Calculated properties

La$_4$PAsSb$_2$ [P2/m, no. 10] | N12 | energy of formation -1.30 eV per atom
AlIn$_3$P$_3$As [Cm, no. 8] | PET-OMat-S+D3(BJ) (machine-learned potential) | energy of formation -0.26 eV per atom
NbTa$_2$Ge$_2$ [P4/mbm, no. 127] | LDA (remark: doubtful: it includes the strain energy of another functional's geometry) | energy of formation -0.35 eV per atom
NbZrC$_2$ [R$\bar{3}$m, no. 166] | AM05 | energy of formation -0.79 eV per atom
ZnRhSr [P4/nmm, no. 129] | r2SCAN | energy of formation -0.34 eV per atom
Pb$_2$Zn$_2$CaBa [P$\bar{3}$m1, no. 164] | PBEsol | energy of formation -0.42 eV per atom
WC-type niobium nitride | PET-MAD-S 1.6 (machine-learned potential) | energy of formation -1.37 eV per atom [lab value: NbN (phase not stated): formation enthalpy -237.7 kJ/mol, or -1.232 eV/atom (298 K)]
La2Lu2PSbBi2 [P2/m] | HSE06 | energy of formation -1.26 eV per atom
SnMnMg [P4/nmm, no. 129] | HSE06 | energy of formation -0.16 eV per atom
AlLa$_2$Ge [Amm2, no. 38] | HSE06 | energy of formation -0.77 eV per atom
Ga$_3$La$_2$Ca [P4/mmm, no. 123] | r²SCAN+SOC | energy of formation -0.57 eV per atom
GaInBaTe$_4$ [P$\bar{4}$2m, no. 111] | LDA (remark: doubtful: it includes the strain energy of another functional's geometry) | energy of formation -0.72 eV per atom
Tl2Ga2Se3Te [R3m] | rVV10 | energy of formation -0.26 eV per atom
Sc2YAlO6 [R-3] | LDA | energy of formation -3.67 eV per atom
SnAl$_3$Ca$_2$Ge$_4$ [Cm, no. 8] | LDA (remark: doubtful: it includes the strain energy of another functional's geometry) | energy of formation -0.38 eV per atom
KCsGeCl$_6$ [F$\bar{4}$3m, no. 216] | PBEsol | energy of formation -1.47 eV per atom
Sn3SiGe3C3 [Cm] | r2SCAN | energy of formation 0.56 eV per atom
ZrSn2C3 [Imm2] | r2SCAN | energy of formation 0.38 eV per atom
GaAuZr$_2$ [Cmmm, no. 65] | r2SCAN | energy of formation -0.57 eV per atom
BaAl2B2O7 [R32] | LDA (remark: doubtful: it includes the strain energy of another functional's geometry) | energy of formation -3.14 eV per atom
MgSc$_2$O$_4$ [R3m, no. 160] | PBEsol | energy of formation -3.27 eV per atom
MnNiP4 [P2/m] | r2SCAN | energy of formation -0.43 eV per atom
Al$_2$IrV [P4/mmm, no. 123] | LDA | energy of formation -0.49 eV per atom
Al$_4$BAs$_5$ [R3m, no. 160] | LDA | energy of formation -0.27 eV per atom